Pt2CoIrLa6 (R3), Pt_i^{0} defect, periodic cell with 30 atoms; SG4; density of states within about 0.4 eV of the Fermi level: 0.757 states/eV per atom
Pd3IrAs8 (R-3), P_As defect (next to 1 As and 3 Pd), 1/16 substitution; HISS; density of states within about 0.4 eV of the Fermi level: 0.248 states/eV per atom
Sc8C3Se3O (R-3m), Sc_i^{0} defect, periodic cell with 30 atoms; r2SCAN; density of states within about 0.4 eV of the Fermi level: 0.389 states/eV per atom
Ta3W2N5 (Amm2), neutral Ta-on-W antisite (site 1 of 2), 50-atom cell; r²SCAN+SOC; density of states within about 0.4 eV of the Fermi level: 0.309 states/eV per atom